When Ba₂NiZn [R3m, #160] is calculated with PBEsol, the cell volume per atom is 33.4 A^3/atom.
When Ba2Mg2BiSbH2 [P21/m] is calculated with PET-OMAD-S (machine-learned potential), the cell volume per atom is 24.8 A^3/atom.
We ran r2SCAN on LiScPdGe [F-43m, #216] and found that its cell volume per atom is 15.3 A^3/atom.
We ran r2SCAN on SrCoRuGe₂ [I-4m2, #119] and found that its cell volume per atom is 18.4 A^3/atom.